When melt-quenched amorphous Ge₁₁Se₅₂Te₃₇ is calculated with r2SCAN with HSE06's shift (remark: a learned potential made the glass; this method failed a lab check: Tauc gap, between like materials), the calculated Tauc optical gap is 0.993 eV. When melt-quenched amorphous C₀.₆₄Si₀.₃₆ (density 2.043 g/cm³) is calculated with r2SCAN+rVV10 (remark: a learned potential made the glass; this method failed its lab check; its conductivities tend to be low), the Allen–Feldman thermal conductivity κAF at T = 600 K is 1.02 W/(m K). We ran hybrid DFT (HSE06) on substitutional Ga on the Y site (Ga_{Y}) in melt-quenched amorphous O₀.₆Y₀.₄ (remark: this method failed its lab check; a learned potential made the glass; the carrier often lies away from the defect) and found that its σ of ε(+1/0) − E_VBM over sites is 0.30 eV. When amorphous Si32Te63Se5 is calculated with r2SCAN+rVV10 (remark: a learned potential made the glass), the harmonic lattice specific heat CV at 100 K is 0.175 J/g·K, the harmonic lattice specific heat CV at 150 K is 0.207 J/g·K, the harmonic lattice specific heat CV at 200 K is 0.227 J/g·K, the harmonic lattice specific heat CV at 250 K is 0.239 J/g·K, the harmonic lattice specific heat CV at room temperature is 0.246 J/g·K and the harmonic lattice specific heat CV at 400 K is 0.255 J/g·K. When substitutional N on the O site (N_{O}) in melt-quenched amorphous O₀.₆Sr₀.₂Ti₀.₂ (mean over sites) is calculated with hybrid DFT (HSE06) (remark: this method missed its lab check; a learned potential made the glass), the vertical charge transition level above the VBM, charge 0 to -1 is 3.38 eV, the energy separation from the vertical 0 → -1 level up to the conduction band edge is 1.42 eV, the vertical charge transition level above the VBM, charge -1 to 0 is 0.77 eV and the energy separation from the vertical -1 → 0 level up to the conduction band edge is 4.03 eV. When amorphous Si55B29H11C5 at 2.268 g/cm³ is calculated with r2SCAN+rVV10 (remark: a learned potential made the glass; this method failed its lab check; its conductivities tend to be low), the Allen–Feldman thermal conductivity κAF at T = 100 K is 0.395 W/(m K), the Allen–Feldman thermal conductivity κAF at T = 150 K is 0.534 W/(m K), the Allen–Feldman thermal conductivity κAF at T = 200 K is 0.617 W/(m K), the Allen–Feldman thermal conductivity κAF at T = 250 K is 0.668 W/(m K), the Allen–Feldman thermal conductivity κAF at T = 400 K is 0.737 W/(m K) and the Allen–Feldman thermal conductivity κAF at T = 500 K is 0.756 W/(m K). We ran r2SCAN+rVV10 on amorphous Zn79Ge21 oxide (remark: a learned potential made the glass) and found that its amorphous limit of thermal conductivity (Cahill–Pohl) at room temperature is 0.92 W/(m K), its glass-limit thermal conductivity from Cahill's formula for T ≫ ΘD is 1.0 W/(m K), its longitudinal acoustic velocity is 4.89 km/s and its transverse sound velocity is 2.46 km/s. When amorphous Ge20As13Te67 is calculated with DFT (r2SCAN) (remark: a learned potential made the glass), the ε(0) is 23.424. When melt-quenched amorphous Si₀.₈Ge₀.₁₂P₀.₀₈O₂.₀₄ is calculated with r2SCAN+rVV10 (remark: a learned potential made the glass; the cells have voids), the average Born effective charge of Ge is 3.22 e, the average Born effective charge of O is -1.58 e, the average Born effective charge of P is 3.39 e and the average Born effective charge of Si is 3.21 e. When melt-quenched amorphous Hf₀.₇Al₀.₂₂Zr₀.₀₈O₁.₈₉ is calculated with r2SCAN+rVV10 (remark: a learned potential made the glass), the electronic dielectric constant εel is 4.08 and the static permittivity εs is 16.8. When melt-quenched amorphous Hf₀.₇₄Si₀.₁₈Mg₀.₀₈O₁.₉₂ is calculated with r2SCAN+rVV10 (remark: a learned potential made the glass; this method failed its lab check; its conductivities tend to be low), the Allen–Feldman thermal conductivity κAF at T = 100 K is 0.366 W/(m K), the Allen–Feldman thermal conductivity κAF at T = 150 K is 0.503 W/(m K), the Allen–Feldman thermal conductivity κAF at T = 200 K is 0.606 W/(m K), the Allen–Feldman thermal conductivity κAF at T = 250 K is 0.682 W/(m K), the Allen–Feldman thermal conductivity κAF at T = 400 K is 0.806 W/(m K) and the Allen–Feldman thermal conductivity κAF at T = 500 K is 0.845 W/(m K). We ran r2SCAN+rVV10 on melt-quenched amorphous AlHfSiOxNy (Al:Hf:Si = 55:24:21, O:N = 72:28) (remark: a learned potential made the glass) and found that its amorphous limit of thermal conductivity (Cahill–Pohl) at room temperature is 1.2 W/(m K), its glass-limit thermal conductivity from Cahill's formula for T ≫ ΘD is 1.4 W/(m K), its longitudinal acoustic velocity is 6.30 km/s and its transverse sound velocity is 3.45 km/s. We ran r2SCAN+rVV10 on melt-quenched amorphous SiBOxNy (Si:B = 76:24, O:N = 95:5) (remark: a learned potential made the glass) and found that its average Born effective charge of B is 2.14 e, its average Born effective charge of N is -1.87 e, its average Born effective charge of O is -1.61 e and its average Born effective charge of Si is 3.23 e. We ran r2SCAN+rVV10 on melt-quenched amorphous Si–C–H (14 at.% Si, 58 at.% C and 28 at.% H, density 1.901 g/cm³) (remark: a learned potential made the glass; this method failed its lab check; its conductivities tend to be low) and found that its Allen–Feldman thermal conductivity κAF at T = 100 K is 0.372 W/(m K), its Allen–Feldman thermal conductivity κAF at T = 150 K is 0.563 W/(m K), its Allen–Feldman thermal conductivity κAF at T = 200 K is 0.712 W/(m K), its Allen–Feldman thermal conductivity κAF at T = 250 K is 0.826 W/(m K), its Allen–Feldman thermal conductivity κAF at T = 400 K is 1.03 W/(m K) and its Allen–Feldman thermal conductivity κAF at T = 500 K is 1.11 W/(m K). When melt-quenched amorphous Ge₃₄Se₃₅Si₃₁ is calculated with r2SCAN+rVV10 (remark: a learned potential made the glass; this method failed its lab check; its conductivities tend to be low), the κAF(300 K) is 0.241 W/(m K) and the α(300 K) is 0.161 mm²/s. When melt-quenched amorphous SiLaOxNy (Si:La = 67:33, O:N = 45:55) is calculated with DFT (r2SCAN) (remark: a learned potential made the glass), the ε(0) is 13.507. We ran a learned potential on melt-quenched amorphous Ge₃₀Sb₉Se₅₁Si₁₀ and found that its mass density is 4.372 g/cm³, its atomic density (N) is 34.718 atoms/nm³ and its average coordination number is 2.937. When melt-quenched amorphous Se₄₁Si₃₈Te₂₁ is calculated with r2SCAN with HSE06's shift (remark: a learned potential made the glass), the refractive index at 1550 nm is 2.383. When melt-quenched amorphous Si–C–N–H (65 at.% Si, 6 at.% C, 7 at.% N and 22 at.% H, density 2.010 g/cm³) is calculated with r2SCAN+rVV10 (remark: a learned potential made the glass; the alloy has partly unmixed; this method failed its lab check; its conductivities tend to be low), the κAF(300 K) is 0.528 W/(m K) and the α(300 K) is 0.323 mm²/s. We ran r2SCAN+rVV10 on melt-quenched amorphous Ge₇Sb₁₀Se₈₃ (remark: a learned potential made the glass; this method failed its lab check; its conductivities tend to be low) and found that its κAF(300 K) is 0.137 W/(m K) and its α(300 K) is 0.106 mm²/s. When melt-quenched amorphous Si₀.₆₁Ca₀.₂La₀.₁₉O₁.₇₀₅ is calculated with r2SCAN+rVV10 (remark: a learned potential made the glass; this method failed its lab check; its conductivities tend to be low), the Allen–Feldman thermal conductivity κAF at T = 600 K is 0.824 W/(m K). When melt-quenched amorphous Hf₀.₇₈Si₀.₂₂O₂ is calculated with r2SCAN+rVV10 (remark: a learned potential made the glass), the harmonic lattice specific heat CV at 100 K is 0.126 J/g·K, the harmonic lattice specific heat CV at 150 K is 0.187 J/g·K, the harmonic lattice specific heat CV at 200 K is 0.236 J/g·K, the harmonic lattice specific heat CV at 250 K is 0.274 J/g·K, the harmonic lattice specific heat CV at room temperature is 0.304 J/g·K and the harmonic lattice specific heat CV at 400 K is 0.343 J/g·K. When amorphous Al54Ba25Si16Zr5 oxide is calculated with r2SCAN+rVV10 (remark: a learned potential made the glass), the amorphous limit of thermal conductivity (Cahill–Pohl) at room temperature is 0.88 W/(m K), the glass-limit thermal conductivity from Cahill's formula for T ≫ ΘD is 0.97 W/(m K), the longitudinal acoustic velocity is 5.00 km/s and the transverse sound velocity is 2.71 km/s. We ran DFT (r2SCAN) on melt-quenched amorphous La₀.₅₄Zr₀.₄₆O₁.₇₃ (remark: a learned potential made the glass) and found that its ε(0) is 26.094.